First-principles data

With LDA, we obtain for V_Si× in FeB-type hafnium monosilicide in Pnma (32-atom supercell, Hf-rich conditions) (remark: doubtful: it includes the strain energy of another functional's geometry) a formation energy of 1.26 eV.

Calculations on a (1 1 0) slab of delta′-dititanium nitride (5.8-Å-thick slab) with PBEsol yield a DOS near EF (about ±0.2 eV) of 0.996 states/eV per atom.

With HSE06@PBE, we obtain for Ag10P2S8I3Cl in Cm a theoretical E_gap of 2.25 eV.

With WC, we obtain for ordered AlP0.4As0.6 in I-4m2 a theoretical E_gap of 1.31 eV.

With r2SCAN+rVV10, we obtain for YScTa2Ga4As4 in C222 (remark: doubtful: it includes the strain energy of another functional's geometry) a mixing energy relative to ScTaGa2As2 and YTaGa2As2 in the F222 structure of 1.815 meV atom⁻¹.

Calculations on C substituting for N in willemite-II Si3N4 in I-43d (1 in 16) with AM05 yield a total spin moment per cell of 0.999 μ_B and a largest atomic spin magnetic moment of 0.337 μ_B.

With PBE, we obtain for a (0 0 1) slab of PdSn4 in Ccce (9.8-Å-thick slab) a work function φ of 4.27 eV.

Calculations on V_N× (site 7 of 7) in Sc4In3N7 in Cm (42-atom host supercell) with PBEsol (remark: doubtful: the moment doesn't fit the electron count, so bands are partly filled on this k-mesh) yield a total spin moment per cell of 0.590 μ_B and a largest atomic spin magnetic moment of 0.056 μ_B.

Calculations on a two-dimensional structure of B2CSe in R3m (1 ML) with PBE yield a hole effective mass (harmonic mean over directions) of 0.253 m_0.

Calculations on WMoO6 in Amm2 with WC yield a theoretical E_gap of 0.99 eV.

With PBEsol, we obtain for Ru2CoNi in Pmmm an a-axis lattice constant of 2.564 angstrom, a b of 3.610 angstrom, a unit cell dimension c of 5.117 angstrom, a theoretical density of 11.21 g cm⁻³, a ⟨dNN⟩ of 2.547 angstrom and a separation of the closest pair of atoms of 2.539 angstrom.

Calculations on RbAlHf2S5O in Amm2 with LDA yield a formation energy of -1.81 eV per atom.

As measured, bulk NbS2 (phase not stated) has a band gap of 0 eV (a metal, no gap). With MS2, we obtain for a two-dimensional structure of 3R-niobium disulphide in R3m (1 ML) a theoretical E_gap of 0.00 eV.

With PBE, we obtain for Sn_Mg (site 2 of 2) in Mg4GeSiO8 in P3m1 (1 of 8 replaced) a substitutional energy of 3.83 eV.

With PBE, we obtain for Bi substituting for Ta in W2CTa in R-3m (1 in 7) (remark: doubtful: it includes the strain energy of another functional's geometry) a substitutional energy of 2.27 eV.

With LDA, we obtain for the (11-20) surface of NiPt in R-3m (8.0 Å film) (remark: doubtful: it includes the strain energy of another functional's geometry) a surface energy σ of 2.93 J/m^2.

Calculations on W_Mo× in ordered W0.5Mo0.5Se2 in P-6m2 (referenced to the elemental phases, 24 atoms per supercell, biaxial ε∥ = +0.75% in (0001)) with PET-MAD-S 1.6+D3(BJ) (machine-learned potential) yield a formation energy of 0.37 eV.

Calculations on InGa3AlP5 in R3m with r2SCAN yield a volume of 21.4 Å^3/atom.

Experimentally, ZnS (phase not stated) has an ionisation energy of 7.5 eV (photothreshold). With WC, we obtain for a (10-10) slab of wurtzite zinc sulphide in P63mc (9.8-Å-thick slab) an E_vac − E_VBM of 5.85 eV.

With PBEsol, we obtain for CsCl-type CoSi in Pm-3m (remark: doubtful: the average over energy may be far from the value at the Fermi level itself, and can even change the other way) a DOS near EF (about ±0.4 eV) of 0.684 states/eV per atom and a spin polarization near the Fermi level of -34.30 %.

Calculations on V_Nb× in schiavinatoite (BNbO4) (36-atom supercell, referenced to the pure elements) with SevenNet-l3i5+D3(BJ) (machine-learned potential) yield a formation energy of 15.87 eV.

Calculations on YTaO4 in P21 with PBEsol yield an ε(0) of 23.3.

With PBE, we obtain for a (1 0 0) slab of lutetium nickel borocarbide (LuNi2B2C) in I4/mmm (5.2-Å-thick slab) a work function φ of 4.22 eV.

With PBEsol, we obtain for a (0 0 1) slab of scheelite strontium tungstate (11.8-Å-thick slab) a surface energy σ of 0.47 J/m^2.